First-principles data

Compound  Symmetry  System  Theory  Volume [Å^3/atom]
KScTi2O6  Amm2  -  MACE-MPA-0 (machine-learned potential)  12
AgNi₃Zn₄  Cmmm  -  PET-OMat-S (machine-learned potential)  13
MoNbRu₂  P4/mmm  -  GGA-PBEsol  15
SSeW  R3m  P = 1 GPa  vdW-DF-cx  18
wurtzite GeSi  -  uniaxial [112̄0] strain of -1.2%  BLYP  23
FeNi₂  I4/mmm  -  EAM (force field)  11
Mo3Ru5  Pmm2  -3% biaxial strain in the (001) plane  GGA-PBE  14
O₄SiSn  Pmmm  P = 5 GPa  GGA-PBE  10
Hg₄Se₃Te  P4̄3m  biaxial ε∥ = +3%, (001) plane  GGA-PBEsol  31
MgO₄Zn₃  Amm2  uniaxial [010] strain of -2.4%  vdW-DF-cx  12
MgPbSeTe  P3m1  -  GGA-PBE  38
C₂Ge₂Si₃Ta  P3m1  -  GGA-PBE  14